Simulation summary

tetragonal AlTa5Sb2 (I4/mcm) by GGA-PBEsol → shear modulus 100 GPa, Young's modulus 255 GPa
BaZnCl2F2 (Cmc21), (100) surface by r²SCAN → surface energy 0.27 J/m²
orthorhombic ScYSe3 (Pnma) by r²SCAN → energy of formation -2.06 eV per atom
rhombohedral ZrBeO3 (R-3c) by r²SCAN → energy of formation -3.29 eV per atom
monoclinic Ga4OSe4 (Cm) by r²SCAN → calculated least direct gap 1.93 eV
ScBeB (P63/mmc), (20-23) surface by r²SCAN → surface energy 2.07 J/m²
hexagonal AlBO3 (aluminum orthoborate) (P6_322), temperature: 300, grain: 20 by HSE → lattice thermal conductivity along c at 300 K by the Boltzmann equation in HSE06 29.43 W/(m K)
Zn5Te4S (Imm2) by r2SCAN+rVV10 → net moment 0.00 μB per atom
rhombohedral Fe2Mn5H12 (R3) by r²SCAN → shear modulus 39 GPa, Young's modulus 96 GPa
rhombohedral MgSi2P2Cl2 (R-3m) by r2SCAN+rVV10 → shear modulus 22 GPa, Young's modulus 55 GPa
rhombohedral SiC2 (silicon dicarbide) (R-3m) by r²SCAN → density 1.62 g/cm³, energy above competing phases 926 meV/atom, cohesive energy 5.91 eV/atom
tetragonal ordered Hf0.5Ti0.5Pt2Zn (P4/mmm), (1 1 2) face by GGA-PBEsol → surface energy 1.74 J/m²
cubic Ca6CBi2 (Fm-3m) by r2SCANh → energy of formation -0.68 eV per atom
cubic CuLi2Sb (F-43m), temperature: 300 by Boltzmann equation in r2SCAN → mean lattice thermal conductivity at 300 K by the Boltzmann equation in r2SCAN 3.90 W/(m K), lattice thermal conductivity in its worst direction at 300 K by the Boltzmann equation in r2SCAN 3.90 W/(m K), ratio of the best direction's lattice thermal conductivity to the worst's at 300 K by the Boltzmann equation in r2SCAN 1.00, mean width of the phonons, as a share of their frequency, in r2SCAN at 300 K 3.2 %, share of the lattice thermal conductivity that is tunnelling between modes at 300 K by the Boltzmann equation in r2SCAN 6.08 %
rhombohedral NiCaO2 (R-3m) by r²SCAN → largest atomic moment 1.64 μB, magnetisation 0.00 T, lead of parallel spins over the best other order -2 meV per magnetic atom
AlB2-type scandium diboride by r²SCAN → energy of formation -0.90 eV per atom [measured: formation enthalpy -63.3 kcal/mol (298 K)]